Calculated properties

SiC (space group P63mc, #186), one Al atom replacing one Si atom at the (3,1)-type single Shockley SF on (0001), 4H host, Zhdanov sequence running toward the Si-terminated surface, -1 charge state, energy zero at its bulk hexagonal site on the polar SF's lower-energy side
functional: r²SCAN (VASP)
remark: not checked against measurements; uncertain by about 0.005 eV from the potential step across the fault
site energy at 0.9 Å from the fault center toward the anion face (cubic stacking): 0.012 eV
relative energy of the site with local hexagonal stacking 1.6 Å from the fault midplane on the cation-face side: -0.064 eV
site energy at 3.5 Å from the fault center toward the anion face (cubic stacking): 0.022 eV
relative energy of the site with local hexagonal stacking 4.1 Å from the fault midplane on the cation-face side: -0.059 eV
site energy at 13.5 Å from the fault center toward the anion face (cubic stacking): 0.016 eV

Si (space group Fd-3m, #227), Na in an interstitial site at the intrinsic (111) stacking fault, defect charge +1, most favorable bulk site taken as zero
functional: HSE06 on r²SCAN geometries (VASP)
remark: not checked against measurements
E_seg (1.6 Å from the fault midplane, coordinated by 6 Si): -0.713 eV